According to r2SCAN meta-GGA, Mn5 Ni1 Si6 [P2_1] has a theoretical density of 5.98 g/cm³, an energy above the convex hull of competing phases of 20 meV/atom, a cohesive energy of 4.41 eV atom⁻¹ and a DOS at the Fermi level of 0.36 per eV per atom. At the r2SCAN meta-GGA level, Ag2 O4 Zn3 [P1] shows a V/N of 13.3 Å³/atom. At the r²SCAN+U+rVV10 level, Ni1 O7 W2 [P-1] shows an energy advantage of parallel spin alignment over the best alternative arrangement of -4 meV per magnetic atom. According to r2SCAN meta-GGA, As4 Ca4 Hf1 [P-3] has a formation energy from the elements of -1.28 eV atom⁻¹.